According to DFT (PBEsol), a neutral Li interstitial in LuAlO3 (space group Imma) (40-atom cell, from the pure elements) has a formation energy of 3.99 eV.

At the HSE06 hybrid DFT level, Ba2SrZr2PbO9 (space group P-3m1) shows a volume of 14.8 Å³/atom.

According to r2SCAN meta-GGA, B5P2AsBiSb (space group P1) has a volume of 14.7 Å³/atom.

At the r2SCAN meta-GGA level, Cs3InBr4 (space group I4/mmm) shows a hole mass (harmonic mean over directions) of 0.700 m_e, a shear modulus (Hill average) of 5.27 GPa, a Young's modulus (Hill average) of 14.00 GPa, an elastic constant C11 of 31.45 GPa, an elastic constant C12 of 4.06 GPa and an elastic constant C13 of 4.63 GPa.

At the SevenNet-0 (machine-learned potential) level, neutral antisite sulfur on the tellurium sublattice (S_Te) (site 3 of 5) in MgCd5STe5 (space group P3m1) (36-atom cell, from the pure elements) shows a formation energy of -0.27 eV.

At the DFT (PBEsol) level, a substitutional manganese impurity at the iron site (Mn_Fe) in UFe2P2 (space group I4/mmm) (1 in 10) shows a substitution energy of 0.05 eV.

According to DFT (PBEsol), a neutral Cd vacancy (site 1 of 5) in Cd5Zn3Se2Te6 (space group R3m) (48-atom cell, from the pure elements) has a formation energy of 1.85 eV.

According to DFT-LDA, the (010) face of SrW2O6 (space group C2/m) (4.4 Å film) has an ionization potential of 6.64 eV.